Computed values

Formula, Symmetry, Case, Functional, Remark, Net spin moment of the cell [μB], Largest spin moment on one atom [μB]
In5AgS4Se4, P-42m, "P_Se, 1-in-8 replacement", vdW-DF2, "doubtful: the k-mesh, or the interpolation on it, may be too coarse", 0.240, 0.062